Crystal  Space group  System  Method  Remark  Result
ZnGePAs  Cc  -  PET-MAD-S 1.6 (machine-learned potential)  -  lowest zone-centre optic mode frequency (negative when imaginary) 85.54 cm-1
CrGdO<sub>3</sub>(100)  Pnma  11.0 Å film  PBEsol  not the ground state  magnetic moment 2.0 μB per atom